{"formula": "La3Sc2Se7", "sg": "C2/m", "xc": "r²SCAN+rVV10", "average QTAIM charge of La [e]": 1.79, "average QTAIM charge of Sc [e]": 1.76, "average QTAIM charge of Se [e]": -1.27}
{"formula": "gadolinium iron antimonide GdFeSb₃", "sg": "Pbcm, orthorhombic", "xc": "r²SCAN", "average QTAIM charge of Gd [e]": 1.54, "average QTAIM charge of Fe [e]": 0.15, "average QTAIM charge of Sb [e]": -0.56}
{"formula": "Sr-Pd-Zn-Ga compound SrPd₂ZnGa", "sg": "I4̄m2, tetragonal", "xc": "r²SCAN", "average QTAIM charge of Sr [e]": 1.41, "average QTAIM charge of Pd [e]": -0.94, "average QTAIM charge of Zn [e]": 0.23, "average QTAIM charge of Ga [e]": 0.24}
{"formula": "ordered SbTe₀.₅Se₂.₅", "sg": "Cmcm, orthorhombic", "xc": "r²SCAN+rVV10", "average QTAIM charge of Sb [e]": 1.02, "average QTAIM charge of Te [e]": 0.81, "average QTAIM charge of Se [e]": -0.57}